Cs₂ZnPdF₆ (space group Fm3̄m) by r2SCAN => Cs 5p PDOS per atom integrated over occupied states 5.9, occupied Cs 5p band centre relative to the VBM -5.70 eV, Zn 3d PDOS per atom integrated over occupied states 9.9, occupied Zn 3d band centre relative to the VBM -4.34 eV, Pd 4d PDOS per atom integrated over occupied states 8.3, occupied Pd 4d band centre relative to the VBM -1.83 eV